Calculations on W on the Al sublattice at the Σ7 (321)[-111] symmetric tilt GB of CsCl-ordered NiAl (Al substitutional site, 1.1 Å off the boundary plane, 1 solute/0.92 nm²) with r²SCAN (remark: not checked against measurements) yield a segregation energy relative to a substitutional site in bulk NiAl (negative = favorable segregation) of -0.41 eV. With GGA-PBEsol, we obtain for Cu substituting for Ni at the coincidence interface of NiAl(110) with Ru(0001) (one solute atom per 0.93 nm², matched at 8:15 surface cells, rotated by 30°, Ru strained by -0.2% and -2.2%) (remark: not checked against measurements; an idealized interface, with no sites tried inside the Ru) a segregation energy at the most stable site, relative to a substitutional site in bulk NiAl (negative = favorable segregation) of -0.36 eV. Calculations on substitutional Ti on the Ni sublattice at the NiAl(110)/bilayer graphene coincidence interface (one solute per 1.04 nm² of interface, 9:20 surface-cell match, rotation angle 30°, graphene under 0.8% and -1.2% in-plane strain) with r2SCAN+rVV10 (remark: not checked against measurements; an idealized interface, with no sites tried inside the graphene; the solute relaxes over 1 Å off that site) yield a segregation energy at the most stable site, relative to a substitutional site in bulk NiAl (negative = favorable segregation) of -1.55 eV.